Simulation summary

- Al2S3 (space group Cm): hybrid DFT (HSE06) cell length a 6.514 angstrom, lattice constant b 11.15 angstrom, c lattice constant 3.664 angstrom, calculated density 2.266 g/cm^3, mean NN distance 2.221 angstrom, avg. distance from S to its 2 NNs 2.253 angstrom [observed: Al2S3 (wurtzite): density = 2550 kg/m³]
- CdHgSTe (space group P3m1), neutral Cd-on-Te antisite (site 3 of 3), 36-atom cell: hybrid DFT (HSE06) theoretical max. energy gap near E_F 0.389 eV, theoretical gap between the highest occupied and lowest unoccupied levels 0.389 eV, cell spin magnetic moment 0.000 Bohr magnetons, largest atomic spin magnetic moment 0.000 Bohr magnetons
- tetragonal Hf2Ni9As (space group P4/mmm): DFT (PBEsol) electronic density of states near the Fermi level (within about 0.4 eV) 0.434 states/eV per atom
- tetragonal LaAuAgGe2(100) slab (space group I-4m2), 8.7 Å thick film: DFT (PBEsol) electronic density of states near the Fermi level (within about 0.2 eV) 0.511 states/eV per atom
- tetragonal Co8Al(001) slab (space group I4/mmm), 7.0 Å thick film: r2SCAN+rVV10 net spin moment 1.58 μ_B/atom
- trigonal Ba3CaRh2O9 (space group P-3m1): hybrid DFT (HSE06) largest atomic spin magnetic moment 1.024 Bohr magnetons
- hexagonal CrPdAs(10-10) slab (space group P-62m), 22.4 Å thick film: DFT (r2SCAN) net spin moment 1.09 μ_B/atom
- LiCaGaN2 (space group P21/c), P substituting for N (site 2 of 2), 1 in 16: hybrid DFT (HSE06) theoretical max. energy gap near E_F 3.176 eV, theoretical gap between the highest occupied and lowest unoccupied levels 3.176 eV
- trigonal Na2SnF6 (space group P-31m), neutral Sn_Na defect, 27-atom supercell, elemental reference states: hybrid DFT (HSE06) (remark: doubtful: it includes the strain energy of another functional's geometry) formation energy E_f 5.71 eV
- orthorhombic Cd3S2Te(010) slab (space group Fdd2), 12.8 Å thick film: PET-MAD-S 1.6 (machine-learned potential) E_surf 0.32 J/m2
- cubic Ag3ZnIn8(111) slab (space group Pm-3m), 11.3 Å thick film: r2SCAN+D4 E_surf 0.71 J/m2
- monoclinic Ag2AuGaF6 (space group C2/m), neutral Ag_i defect, 30-atom host supercell: hybrid DFT (HSE06) theoretical max. energy gap near E_F 1.656 eV, theoretical gap between the highest occupied and lowest unoccupied levels 0.000 eV
- orthorhombic ScInZnSe3 (space group Cmcm): PET-OMat-S (machine-learned potential) (remark: without LO-TO splitting) ω_max(Γ) 251 cm⁻¹
- cubic Sc4C3 (space group I-43d), Y_Sc defect, 1 in every 32 substituted: DFT (r2SCAN) cell length a 7.229 angstrom, ⟨d⟩ from the doped site to its 3 NNs 2.383 angstrom, ΔV/V (per-atom volumes) 1.085 %
- orthorhombic Ir2Si(001) slab (space group Pnma), 15.3 Å thick film: hybrid DFT (HSE06) workfunction 5.07 eV
- Cs2CuAuI6 (space group I4/mmm), (100) surface, 16.1 Å film: PET-OMat-S+D3(BJ) (machine-learned potential) E_surf 0.18 J/m2